We ran optB86b-vdW on r²SCAN geometries on Au solute in tungsten silicide in I4/mmm (chemical potentials bounded by the elemental phases or spontaneous vacancy formation, competing compounds not considered) (remark: the same calculation in r2SCAN missed its lab check; may not be converged with the cell's size; this route is in doubt) and found that its equilibrium activation energy Q for diffusion via W vacancies in the W-rich limit, measured from its lowest-energy site is 10.70 eV, its equilibrium Ea for Si-vacancy-assisted diffusion from the ground-state site, W-rich is 2.26 eV, its equilibrium Ea for W-vacancy-assisted diffusion from the ground-state site, Si-rich is 8.40 eV and its equilibrium activation energy Q for diffusion via Si vacancies in the Si-rich limit, measured from its lowest-energy site is 2.72 eV.

When Sb on Ge's site in free-standing monolayer GeSe (puckered) is calculated with HSE (remark: not checked against measurements), the formation energy when neutral (from solid Sb and diamond-structure Ge) is 0.98 eV.

When the electron-induced dipolar dissociation of gaseous CH2FCl into H⁻ and CHFCl⁺ is calculated with r²SCAN-D4//ωB97X-D3(BJ) (remark: not checked against measurements), the thermodynamic threshold (T = 0 K) is 11.79 eV.

When a C atom (bonded to 2 H, O and C) of intact adsorbed EtOH on Mo(110), with half a layer of O in threefold hollows (2×1) (coverage 0.89 per nm²) is calculated with PBEsol ΔSCF on r²SCAN+rVV10 geometries, the carbon 1s electron binding energy below the Fermi level after calibration against a single experimental peak is 286.72 eV.

When an N atom (in C8H24N4Ta; bonded to 2 C and Ta, and to Ru of the surface; N-C 1.46 Å, N-Ta 2.32 Å, N-surface Ru 2.15 Å) of reacted Ta(NMe2)5 (split into C8H24N4Ta (on Ru) and C2H6N (on Ru)) on uncovered (0001) face of ruthenium (adsorbed at a surface density of 0.99 × 10¹⁴ per cm²) is calculated with r²SCAN on r²SCAN+rVV10 geometries (remark: other products may be lower), the Bader effective charge of nitrogen in the ground state is -1.17 e, the net Bader charge of the core-ionized nitrogen atom, core-hole charge included is -1.17 e and the increase in the adsorbate's Bader electron population with the core hole (an overestimate of the charge transfer) is 0.73.

We ran a collision-limit estimate on PBE0-D3(BJ) on the gas-phase reaction P(iBu)3 → P(iBu)2 + iBu (remark: not checked against measurements) and found that its upper-limit estimate of log10(k∞ / s⁻¹) at T = 200 °C is -10.3, its upper-limit estimate of log10(k∞ / s⁻¹) at T = 300 °C is -4.7 and its upper-limit estimate of log10(k∞ / s⁻¹) at T = 400 °C is -0.8.

When the reaction EtSH → SEt* + H* (by S-H scission; EtSH = ethanethiol) on clean (111) facet of Cu (cell footprint 0.88 nm², gas pressure set to 10 Pa) is calculated with transition-state theory on r²SCAN+rVV10 (remark: this method missed its lab check on sticking probabilities; assumes that the H is carried off), the log10(r_net / s⁻¹) per site at 150 °C, competing reactions neglected is 4.5, the log10(r_net / s⁻¹) per site at 250 °C, competing reactions neglected is 4.5, the log10(r_net / s⁻¹) per site at 350 °C, competing reactions neglected is 4.4 and the log10(r_net / s⁻¹) per site at 450 °C, competing reactions neglected is 4.3.

When a Zn atom (bonded to 3 O; to 4 O without the defect; 1.93 Å from the defect) at an O vacancy (charge 0; the missing O was bonded to 2 Ga and 2 Zn; nearest metals Ga at 1.5 Å, Zn at 1.8 Å, Zn at 1.9 Å, Ga at 2.4 Å and Zn at 3.5 Å) in a-InGaZnO4 (cooling rate 3 K/ps) is calculated with r²SCAN (remark: such values missed their lab check; a learned potential made the glass), the ⁶⁷Zn quadrupolar coupling constant C_Q is 23.8 MHz and the quadrupolar asymmetry parameter ηQ is 0.49.

We ran HSE06-D3(BJ)//r²SCAN+rVV10 on the reaction Cu* + TMEDA(g) → Cu(TMEDA)* (TMEDA = tetramethylethylenediamine) at a top Cu atom (originally bonded to 4 Cl) on CuCl2(001) (lateral cell area of 1.67 nm²) (remark: not checked against measurements; a lower magnetic state may exist; a state may be metastable; its electronic state is in doubt) and found that its ligand-uptake reaction energy is -0.68 eV.

We ran PBEsol ΔSCF on r²SCAN+rVV10 geometries on a surface O atom (bonded to H and 2 Al, and to Al of the adsorbate; donating 2 H bonds to O; 0.1 Å above the adsorbate-free surface's top heavy atom) beside intact adsorbed AlMe2Cl on hydroxylated α-Al2O3(0001), with 15.3 bridging OH per nm² (coverage 0.73 per nm²) (remark: its lab check passed, but had no case like this) and found that its O 1s XPS peak position on a binding-energy scale zeroed at the adsorbate-free surface's vacuum level and calibrated with one measured line is 536.40 eV and its binding energy offset of the oxygen 1s photoemission peak from the substrate's own peak is 2.06 eV.

We ran PBEsol (partly with r²SCAN force constants) + T-matrix and Boltzmann transport on Ti on Ga's site in wurtzite GaN in P63mc (charge +1, no free-carrier scattering, 1e20 defects/cm³, averaged over directions) (remark: the same calculation in r2SCAN missed its lab check on dopants that give free carriers; the defect's scattering is probably a little low; from a small supercell, whose images affect the defect strongly) and found that its lattice thermal conductivity κL at 300 K including only the force-constant perturbation of the defect is 185 W/m-K.

When off-center Cl on the Al site in intermetallic Al2Ti in Cmmm (the 4j Al site, with the a axis shorter than b) is calculated with PBEsol + defect scattering theory (remark: not checked against measurements), the Tr(Δρ0)/(3c) (c → 0) is 41.6 μΩ cm per at.%.

We ran r²SCAN-D4//ωB97X-D3(BJ) on the Ag(CO)⁺ + Cl + 2e⁻ channel in electron ionization of gaseous AgCl(CO) (remark: not checked against measurements) and found that its thermodynamic threshold (T = 0 K) is 11.10 eV.

When w-Ga0.75Sc0.25N:La with La at 8.33% of cation sites (0 GPa, Ga32Sc12La4N48 quasirandom supercell, single configuration) is calculated with r²SCAN+rVV10 (remark: this method missed its lab check), the high-frequency relative permittivity ε∞ perpendicular to c is 6.08 and the ε∞ parallel to c is 6.17.

When an adlayer of atomic Sc on Sc/Si-terminated ScSi(010) (axes c < a < b) (simulation cell of 1.16 nm² in the surface plane) is calculated with rev-vdW-DF2 (remark: the program warned about an electronic state), the surface work function at 10.3 adsorbates/nm² is 3.37 eV.

We ran RPBE//rev-vdW-DF2 on cyclo[CH(SiCl)CHCHCHCH] adsorbed on Si-terminated ZrSi2(021) (axes c < a < b) (remark: the same calculation in rev-vdW-DF2 missed its lab check) and found that its formation energy referenced to gas-phase HCl, SiH4, CH4 and H2 is 5.94 eV.

When the reactant complex of the gas-phase protolysis AlCl3 + H2O2 → Al(OOH)Cl2 + HCl (singlet) is calculated with r²SCAN-D4//ωB97X-D3(BJ) (remark: not checked against measurements), the enthalpy relative to the separated reactants at 298 K is -107.2 kJ mol⁻¹.

We ran CCSD(T)//ωB97X-D3(BJ) on formation of the CO⁺ fragment ion via e⁻ + Mo(CO) → Mo + CO⁺ + 2e⁻ in the gas phase (remark: not checked against measurements) and found that its thermodynamic threshold (T = 0 K) is 14.30 eV.

When the gas-phase ion-pair formation e⁻ + HfF3(NMe2) → HfF3⁺ + NMe2⁻ + e⁻ is calculated with PBE0-D3(BJ)//ωB97X-D3(BJ) (remark: not checked against measurements), the thermodynamic threshold (T = 0 K) is 11.63 eV.

We ran PBEsol on rescaled r²SCAN geometries on an unsupported nanowire of diameter 1.27 nm with its axis along [100], made of aluminium in Fm-3m (periodic cell of 32 atoms, current parallel to the wire, at 300 K) (remark: not checked against measurements) and found that its ballistic conductance at E − EF = -0.2 eV is 18.1 G₀, its ballistic conductance at E − EF = -0.1 eV is 20.9 G₀, its ballistic conductance at E − EF = +0.1 eV is 23.2 G₀ and its ballistic conductance at E − EF = +0.2 eV is 17.8 G₀.

We ran r²SCAN+rVV10 on a C atom (bonded to 3 H and C; one of 3 alike) of intact adsorbed NEt3 on surface-hydroxylated m-HfO2(-111) (2.3 OH_t and 2.3 OH_br per nm²) (adsorbed at a surface density of 0.76 × 10¹⁴ per cm²) and found that its C–H bond length is 1.09 Å, its C-C bond distance is 1.52 Å and its Δz above the uppermost heavy atom of the adsorbate-free surface is 3.0 Å.

We ran PBE0-D3(BJ) on the gas-phase reaction SiMe3(OiPr) → SiMe2(OiPr) + Me and found that its Si-C bond distance to the departing ligand in the reactant complex is 1.871 Å, its total bond order to the leaving ligand (Wiberg-Mayer analysis) is 0.85, its reciprocal of the compliance constant of the bond that breaks is 284 N/m, its Q_Bader(L), L = leaving ligand, reactant geometry is -0.72 e and its electronic dissociation energy with fragments kept at their geometries in the reactant is 427 kJ mol⁻¹.

We ran LAK on r²SCAN geometries on an O atom (bonded to 2 In and 1 Ga; 3.28 Å from the defect) at interstitial H (charge -1; as H on metal; nearest metals Ga at 1.8 Å, In at 2.0 Å, In at 2.7 Å, In at 3.1 Å and In at 3.4 Å) in a-In-Ga-O (cation ratio In:Ga = 1:1) (remark: such values missed their lab check; a learned potential made the glass; usually not the lowest form at this charge; includes a lasting rearrangement of the glass) and found that its ¹⁷O quadrupole coupling constant (C_Q) is 5.46 MHz.

When a substitutional bromine dopant in diamond cubic elemental silicon is calculated with HSE (remark: a charge may not be stable), the transition level ε(1+/2+) measured from the VBM is 0.25 eV and the transition level ε(1+/2+) measured down from the CBM is 0.89 eV.